DFT results

Crystal  Symmetry  System  Method  Result
HfSnTe4  No. 164  -  rev-vdW-DF2  N(E) within ~0.2 eV of E$_F$ 0.321 states/eV per atom; G$_{VRH}$ 13.00 GPa; VRH-averaged elastic modulus E 33.55 GPa; C$_{11}$ 72.02 GPa; C$_{12}$ 23.97 GPa; C$_{13}$ 12.81 GPa
matlockite (PbFCl)  -  -2.25% biaxial strain in the (001) plane, other dimensions held  DFT-LDA  lowest optical-branch frequency at the BZ center (negative for an imaginary mode) 59.35 cm^-1